Calculated properties

Sn₂MnNaCl₈ [No. 10]; r2SCAN+U+rVV10; nearest neighbours (Mn–Cl): 2.51 Å; nearest neighbours (Sn–Cl): 2.69 Å; nearest neighbours (Na–Cl): 2.77 Å
Sc2RhAs2 [P63/mmc]; DFT (r2SCAN); nearest neighbours (Rh–As): 2.43 Å; nearest neighbours (Sc–As): 2.79 Å
Co₅Zr [No. 191]; DFT (r2SCAN); nearest neighbours (Co–Co): 2.38 Å; nearest neighbours (Zr–Co): 2.75 Å
Cs2KNpO4 [P2/m]; DFT (r2SCAN); nearest neighbours (Np–O): 1.97 Å; nearest neighbours (K–O): 2.71 Å; nearest neighbours (Cs–O): 2.95 Å
CsCaAs [P4/nmm]; r2SCAN+rVV10; nearest neighbours (Ca–As): 2.96 Å; nearest neighbours (Cs–As): 3.68 Å
AlFeLa₄ [No. 2]; DFT (r2SCAN); nearest neighbours (Fe–Fe): 2.41 Å; nearest neighbours (La–Fe): 2.89 Å; nearest neighbours (La–Al): 3.15 Å
Bi₅La₈As [No. 82]; r2SCAN+rVV10; nearest neighbours (La–As): 3.06 Å; nearest neighbours (La–Bi): 3.24 Å
Zr₄HfGe₄ [No. 92]; DFT (r2SCAN); nearest neighbours (Zr–Ge): 2.66 Å; nearest neighbours (Hf–Ge): 2.76 Å
Ga₆Zn₇ [No. 166]; DFT (r2SCAN); nearest neighbours (Zn–Zn): 2.54 Å; nearest neighbours (Ga–Ga): 2.62 Å; nearest neighbours (Zn–Ga): 2.77 Å
C₁₁H₁₉Cl₄N₃O₂Sn [No. 2]; r2SCAN+rVV10; nearest neighbours (N–H): 1.04 Å; nearest neighbours (H–C): 1.08 Å; nearest neighbours (C–O): 1.22 Å; nearest neighbours (N–C): 1.33 Å; nearest neighbours (Sn–O): 2.11 Å; nearest neighbours (Sn–Cl): 2.39 Å
Ir₆ZrSc₅ [No. 71]; DFT (r2SCAN); nearest neighbours (Zr–Ir): 2.78 Å; nearest neighbours (Sc–Ir): 2.79 Å
Cr₂MgPbO₈ [No. 164]; DFT (r2SCAN); nearest neighbours (Cr–O): 1.61 Å; nearest neighbours (Mg–O): 2.06 Å; nearest neighbours (Pb–O): 2.61 Å
Au₄La₃Si₄ [No. 71]; DFT (r2SCAN); nearest neighbours (Si–Si): 2.40 Å; nearest neighbours (Au–Si): 2.47 Å; nearest neighbours (La–Au): 3.24 Å; nearest neighbours (La–Si): 3.27 Å
TaPd9Ga2 [P4/mmm]; DFT (r2SCAN); nearest neighbours (Pd–Ga): 2.69 Å; nearest neighbours (Pd–Pd): 2.74 Å; nearest neighbours (Ta–Pd): 2.74 Å
Ga₂Zn₃Cu₆ [No. 12]; DFT (r2SCAN); nearest neighbours (Cu–Ga): 2.42 Å; nearest neighbours (Cu–Zn): 2.50 Å; nearest neighbours (Zn–Ga): 2.59 Å
Ba3Rh7Zn2 [R-3m]; DFT (r2SCAN); nearest neighbours (Rh–Zn): 2.58 Å; nearest neighbours (Rh–Rh): 2.73 Å; nearest neighbours (Ba–Rh): 3.17 Å; nearest neighbours (Ba–Zn): 3.23 Å